Calculated properties

formula	case	functional	remark	log10 of the uptake rate on Ru(0001) over that on SiO2 (250 °C)
bare Ru(0001) vs. a-SiO2 (4.1 OH/nm²)	initial uptake of AlCl3 after the inhibitor (dimethylamino)trimethylsilane (100 Pa; a full layer wherever it stays), precursor pressure of 10 Pa	transition-state theory on rev-vdW-DF2//r2SCAN+rVV10 (no better than guessing on published processes)	this method missed its lab check on sticking probabilities; first steps on ideal surfaces, not a film's selectivity; one patch of a glass that a learned potential made; the reference surface relaxed to a lower form; the slab has a lower form; this approach missed its lab check on selectivity; uptake on Ru(0001) is rough; uptake on SiO2 may be too high	2.1